{"compound": "SrAl2As2", "space_group": "P63/mmc", "method": "DFT-PBEsol", "remark": "without LO-TO splitting", "maximum zone-center phonon frequency (no LO-TO splitting) [cm⁻¹]": 414}
{"compound": "Al₃As₂Sb", "space_group": "P1, #1", "system": "neutral As vacancy (VAs) (site 1 of 4), 24-atom cell", "method": "DFT-HSE06", "calculated gap between the highest occupied and lowest unoccupied levels [eV]": 0.000}
{"compound": "Ba₃Au₈Sn₃", "space_group": "C2/m, #12", "system": "Cu on the Au site (CuAu) (8-fold site), 4.17% Cu", "method": "DFT-HSE06", "mean density of states in a window of roughly ±0.4 eV centred on EF [states/eV per atom]": 0.358}
{"compound": "La₄B₂N₅", "space_group": "C2/m, #12", "method": "TPSS", "calculated bandgap energy [eV]": 0.00}
{"compound": "ZrNbFe2P2", "space_group": "Pmn21", "method": "DFT-r2SCAN", "lattice constant a [Å]": 3.653, "lattice constant b [Å]": 6.220, "c-axis length [Å]": 6.958, "mass per unit volume [g cm⁻³]": 7.516, "avg. NN distance rNN [Å]": 2.370, "mean nearest-neighbour (NN) distance of phosphorus for a coordination number of 9 [Å]": 2.487}
{"compound": "(100) YAgSi surface", "space_group": "Pnma, #62", "system": "14.1 Å film", "method": "v2-sregTM", "mean density of states in a window of roughly ±0.2 eV centred on EF [states/eV per atom]": 0.374}
{"compound": "Mg3Sc4Cu", "space_group": "P4/mmm", "system": "neutral Mg-on-Sc antisite (13-fold site), 32-atom cell", "method": "DFT-PBEsol", "mean density of states in a window of roughly ±0.4 eV centred on EF [states/eV per atom]": 1.011}
{"compound": "(100) K₂HgGeSe₄ surface", "space_group": "I-42m, #121", "system": "4.0 Å film", "method": "HISS", "ionization potential [eV]": 6.13}